Computed values

* gas-phase dissociative electron attachment e⁻ + HfCp2F2 → HfCpF2⁻ + Cp: ωB97M-V//ωB97X-D3(BJ) (remark: not checked against measurements) thermochemical threshold energy at 0 K 3.59 eV
* gas-phase dissociative electron attachment e⁻ + WO(NMe2) → W(NMe2)⁻ + O: CCSD(T)//ωB97X-D3(BJ) (remark: not checked against measurements) thermochemical threshold energy at 0 K 6.87 eV
* gas-phase ion-pair formation e⁻ + BMeI2 → BI2⁺ + CH3⁻ + e⁻: PBE0-D3(BJ)//ωB97X-D3(BJ) (remark: not checked against measurements) thermochemical threshold energy at 0 K 11.23 eV
* gas-phase dissociative ionization e⁻ + SbH2(iPr) → SbH(iPr) + H⁺ + 2 e⁻: B2GP-PLYP-D3(BJ)//ωB97X-D3(BJ) (remark: not checked against measurements) thermochemical threshold energy at 0 K 16.28 eV